{"formula": "gaseous ZnBr2", "case": "name: zinc dibromide", "xc": "ωB97M-V//ωB97X-D3(BJ)", "first vertical ionization energy [eV]": 10.84}
{"formula": "gaseous Ni(CO)(CNMe)", "case": "name: carbonyl(methyl isocyanide)nickel", "xc": "PBE0-D3(BJ)//ωB97X-D3(BJ)", "remark": "not checked against measurements; the double hybrid and the other functionals disagree", "first vertical ionization energy [eV]": 6.48, "adiabatic ionization energy [eV]": 6.35}
{"formula": "gaseous Cu(OAc)", "case": "name: (acetato)copper", "xc": "B2GP-PLYP-D3(BJ)//ωB97X-D3(BJ)", "remark": "not checked against measurements; the double hybrid and the other functionals disagree", "first vertical ionization energy [eV]": 9.73, "adiabatic ionization energy [eV]": 9.22}
{"formula": "gaseous nBuOH", "case": "name: 1-butanol", "xc": "PBE0-D3(BJ)//ωB97X-D3(BJ)", "first vertical ionization energy [eV]": 10.09}
{"formula": "gaseous ZnCl2(AsH3)", "case": "name: (arsine)dichlorozinc", "xc": "PBE0-D3(BJ)//ωB97X-D3(BJ)", "remark": "not checked against measurements", "first vertical ionization energy [eV]": 10.01, "electron affinity (vertical) [eV]": 0.27, "electron affinity (adiabatic) [eV]": 0.92, "anion vertical electron detachment energy (VEDE) [eV]": 2.28}
{"formula": "gaseous GeCl2(SMe2)", "case": "name: dichloro(dimethyl sulfide)germanium", "xc": "r²SCAN-D4//ωB97X-D3(BJ)", "remark": "not checked against measurements", "first vertical ionization energy [eV]": 8.67, "adiabatic ionization energy [eV]": 8.21, "adiabatic electron affinity (optimised anion fragmented but still loosely held together) [eV]": 0.98, "vertical electron detachment energy of the weakly bound anionic fragment complex [eV]": 2.02}
{"formula": "gaseous Rh(MeCp)", "case": "name: (methylcyclopentadienyl)rhodium", "xc": "B2GP-PLYP-D3(BJ)//ωB97X-D3(BJ)", "remark": "not checked against measurements; spin-contaminated", "first vertical ionization energy [eV]": 6.54}
{"formula": "gaseous CaH2", "case": "name: calcium dihydride", "xc": "r²SCAN-D4//ωB97X-D3(BJ)", "remark": "not checked against measurements", "first vertical ionization energy [eV]": 7.56, "adiabatic ionization potential with rearrangement of the cation [eV]": 5.93, "electron affinity (vertical) [eV]": 0.36, "electron affinity (adiabatic) [eV]": 0.75, "anion vertical electron detachment energy (VEDE) [eV]": 0.82}
{"formula": "gaseous GeMeI3", "case": "name: triiodo(methyl)germane", "xc": "ωB97M-V//ωB97X-D3(BJ)", "remark": "not checked against measurements", "first vertical ionization energy [eV]": 9.41, "adiabatic ionization potential with rearrangement of the cation [eV]": 8.97, "electron affinity (adiabatic) [eV]": 2.00}
{"formula": "gaseous GaMe3(PH3)", "case": "name: trimethyl(phosphine)gallium", "xc": "B2GP-PLYP-D3(BJ)//ωB97X-D3(BJ)", "remark": "not checked against measurements", "first vertical ionization energy [eV]": 8.94, "adiabatic ionization energy [eV]": 7.90}
{"formula": "gaseous TiClI", "case": "name: chloroiodotitanium", "xc": "B2GP-PLYP-D3(BJ)//ωB97X-D3(BJ)", "first vertical ionization energy [eV]": 8.18}
{"formula": "gaseous TaEtCl2", "case": "name: dichloro(ethyl)tantalum", "xc": "ωB97M-V//ωB97X-D3(BJ)", "remark": "not checked against measurements; a ground state's spin is unsure", "first vertical ionization energy [eV]": 7.38, "adiabatic ionization potential with rearrangement of the cation [eV]": 6.66, "electron affinity (vertical) [eV]": 0.98, "electron affinity (adiabatic) [eV]": 1.12, "anion vertical electron detachment energy (VEDE) [eV]": 1.30}
{"formula": "gaseous Au(OH)", "case": "name: hydroxogold", "xc": "B2GP-PLYP-D3(BJ)//ωB97X-D3(BJ)", "remark": "not checked against measurements", "first vertical ionization energy [eV]": 10.09, "adiabatic ionization energy [eV]": 10.04, "electron affinity (vertical) [eV]": 1.53, "electron affinity (adiabatic) [eV]": 1.63, "anion vertical electron detachment energy (VEDE) [eV]": 1.84}
{"formula": "gaseous SnH2F2", "case": "name: difluorodihydridotin", "xc": "CCSD(T)//ωB97X-D3(BJ)", "remark": "not checked against measurements", "first vertical ionization energy [eV]": 12.69, "adiabatic ionization energy [eV]": 11.79, "electron affinity (adiabatic) [eV]": 0.79, "anion vertical electron detachment energy (VEDE) [eV]": 2.77}
{"formula": "gaseous GaCl(NH2)", "case": "name: amidochlorogallium", "xc": "ωB97M-V//ωB97X-D3(BJ)", "remark": "not checked against measurements", "first vertical ionization energy [eV]": 8.74, "adiabatic ionization energy [eV]": 7.42, "electron affinity (vertical) [eV]": 1.70, "electron affinity (adiabatic) [eV]": 2.33, "anion vertical electron detachment energy (VEDE) [eV]": 2.89}
{"formula": "gaseous Si2H6", "case": "name: disilane", "xc": "PBE0-D3(BJ)//ωB97X-D3(BJ)", "first vertical ionization energy [eV]": 10.48, "adiabatic ionization energy [eV]": 9.46}